Neutral antisite La on the Mg sublattice in MgLa2Ge2 (P4/mbm) (30-atom supercell) was studied in HSE06, where its electronic DOS in a window of about ±0.4 eV centered on the Fermi energy equals 0.353 states/eV per atom.

Within r2SCAN, a neutral Ga interstitial in GaB4P5 (R3m) (40-atom supercell) (remark: doubtful: the average over energy may be far from the value at the Fermi level itself, and can even change the other way) is found to have an electronic DOS in a window of about ±0.4 eV centered on the Fermi energy of 0.070 states/eV per atom.